Calculated properties

We ran r2SCAN+rVV10 on BaAg2InTe4 (I-42m) and found that its real part ε_1 of the complex permittivity for 633 nm light is 10 and its imaginary part of the relative permittivity at 633 nm is 4.7.
When the strontium scandium selenide SrSc2Se4 (P2/m, monoclinic) is calculated with r2SCAN+rVV10 shifted to the HSE06 gap, the index of refraction at 589 nm almost perpendicular to the ab-plane is 2.63, the refractive index n_b at 589 nm is 2.89 and the refractive index at 589 nm for light polarized at 5° to a is 2.97.
We ran r2SCAN meta-GGA on AcSbF8 (P21/m, monoclinic) and found that its volume is 16.4 Å3/atom.
When Nb12PtGa3 (Pmmm) is calculated with r2SCAN meta-GGA, the ratio of absorption cross-section to particle volume for a small sphere suspended in water at wavelengths of 400 to 700 nm is 11 μm²/μm³ and the ratio of absorption cross-section to particle volume for a small sphere suspended in water at wavelengths of 700 to 1350 nm is 3.7 μm²/μm³.
We ran r2SCAN meta-GGA on the Ti-Cu-Al compound Ti2Cu3Al (P63/mmc, hexagonal) and found that its DOS(E_F) is 0.56 per eV per atom.
We ran r2SCAN meta-GGA on Zr2Ni3AgAl2 (P3m1) and found that its ε_2^inter(0.5 eV) is 42, its ε_2^inter(0.75 eV) is 37, its ε_2^inter(1 eV) is 26, its ε_2^inter(1.25 eV) is 17, its ε_2^inter(1.5 eV) is 14 and its ε_2^inter(2 eV) is 17.
When Ba2TeSe5 (Cm, monoclinic) is calculated with r2SCAN+rVV10, the B/G is 1.63, the speed of sound (longitudinal) is 3.36 km/s, the sound velocity v_T (shear mode) is 1.95 km/s, the mean sound speed is 2.17 km/s, the Debye temp. is 206 K and the lower limit of lattice thermal conductivity is 0.41 W m⁻¹ K⁻¹.
We ran r2SCAN meta-GGA on the Y-Ni-In-Sn compound Y4Ni2InSn4 (C2/m, monoclinic) and found that its unscreened Drude plasma frequency ħω_p is 2.48 eV, its minimum unscreened plasma energy over polarizations is 1.94 eV, its lowest volume plasmon energy E_p is 13.80 eV, its total solar absorptance of an opaque surface is 48 %, its luminous transmittance T_lum for a 10 nm thin film is 24 % and its hyperbolic window width is 0.00 eV.
We ran r2SCAN meta-GGA on the actinium zinc titanium oxide Ac2ZnTiO6 (P4mm, tetragonal) and found that its energy offset between the first and second valence bands is 0.93 eV.
When the thallium silver lanthanum chloride TlAgLaCl5 (C2/c, monoclinic) is calculated with r2SCAN+rVV10, the absolute value of the nuclear quadrupole coupling constant of lanthanum is 32.6 MHz and the highest NQR transition frequency for La is 6.60 MHz.
We ran r2SCAN+rVV10 on the Mössbauer signal from 119Sn nuclei in Ca-Ir-Sn compound CaIrSn (P4/nmm, tetragonal) and found that its chemical isomer shift of tin relative to SnO2 or CaSnO3 is 1.67 mm/s, its QS(Sn) is 0.31 mm/s, its Sn-site V_zz is -3.73 ×10²¹ V/m² and its Sn quadrupolar asymmetry parameter η_Q is 0.00.
We ran r2SCAN meta-GGA on the Ba-Pd-In-Ga compound Ba2Pd3InGa4 (P-4m2, tetragonal) and found that its enthalpy of formation is -0.63 eV per atom.